Simulation summary

BiAl2O5 in P21 by r²SCAN+rVV10 -> ΔEf -2.4 eV atom⁻¹
CaAuGaO4 in Pnna by DFT (r2SCAN) -> ΔEf -1.8 eV atom⁻¹
Sr5CoP4 in P-1 by DFT (r2SCAN) -> ΔEf -1.1 eV atom⁻¹
MgBe3O4 in I-42m by hybrid DFT (HSE06) -> ΔEf -2.7 eV atom⁻¹
In2SiO3 in P1, spin polarisation off by DFT (r2SCAN) -> ΔEf -2.0 eV atom⁻¹
ThNi2Pt3 in P6/mmm by DFT (r2SCAN) -> ΔEf -0.7 eV atom⁻¹
Ti4NbWN6 in Cm by DFT (r2SCAN) -> ΔEf -1.5 eV atom⁻¹
ZnFe2GeN4 in Pc by DFT (r2SCAN) -> ΔEf -0.2 eV atom⁻¹
MoN2 in Fd-3m by DFT (r2SCAN) -> ΔEf -0.1 eV atom⁻¹
TeSO in P1 by r²SCAN+rVV10 -> ΔEf -0.5 eV atom⁻¹
AlGe2N3 in Pca21 by r²SCAN+rVV10 -> ΔEf -0.6 eV atom⁻¹
TiGeMoO6 in Cmmm by r²SCAN+U -> ΔEf -2.4 eV atom⁻¹
ZrTaV2Se6 in R-3 by r²SCAN+rVV10 -> ΔEf -1.1 eV atom⁻¹
Mg2BeO3 in Pmn21 by DFT (r2SCAN) -> ΔEf -2.9 eV atom⁻¹
Ba2La2NiAs4 in Ibam by DFT (r2SCAN) -> ΔEf -1.3 eV atom⁻¹
LaMg3N3 in Pnma by DFT (r2SCAN) -> ΔEf -1.0 eV atom⁻¹
Ga3P4 in P3 by r²SCAN+rVV10 -> ΔEf -0.4 eV atom⁻¹
PtMoO5 in P21/c by r²SCAN+rVV10 -> ΔEf -1.4 eV atom⁻¹
MgNi4As3 in Imm2 by r²SCAN+rVV10 -> ΔEf -0.4 eV atom⁻¹
Ti5Fe4Ru in P4/m by DFT (r2SCAN) -> ΔEf -0.3 eV atom⁻¹
RhVS3 in Pna21 by r²SCAN+rVV10 -> ΔEf -0.9 eV atom⁻¹
LaMn3AlN4 in I41/a by DFT (r2SCAN) -> ΔEf -1.0 eV atom⁻¹
Mg2CoO4 in P4122 by r²SCAN+U -> ΔEf -2.1 eV atom⁻¹
Mg2IrO4 in Pna21 by DFT (r2SCAN) -> ΔEf -2.0 eV atom⁻¹
GaO in Pnnm, spin polarisation off by r²SCAN+U -> ΔEf -1.8 eV atom⁻¹
Sc2Ga3N5 in Cmc21 by DFT (r2SCAN) -> ΔEf -1.1 eV atom⁻¹
Fe3Rh4In in P4/mmm by DFT (r2SCAN) -> ΔEf -0.3 eV atom⁻¹
Ta6GeBi in Pmma by DFT (r2SCAN) -> ΔEf 0.0 eV atom⁻¹
Fe5N in C2/c by DFT (r2SCAN) -> ΔEf 0.0 eV atom⁻¹
Mg4SiN4 in Pbca by DFT (r2SCAN) -> ΔEf -1.1 eV atom⁻¹
ZnGeF4 in P21 by DFT (r2SCAN) -> ΔEf -2.4 eV atom⁻¹
AgNbS2 in P-6m2 by r²SCAN+rVV10 -> ΔEf -0.9 eV atom⁻¹